DFT results

Compound & Case & Theory & Shortest O-Ir bond length between adsorbate and surface [Å] \\
\hline
tBuOH adsorbed on bare Ir(111) & molecularly adsorbed at 0.98 per nm² & rev-vdW-DF2 & 2.27 \\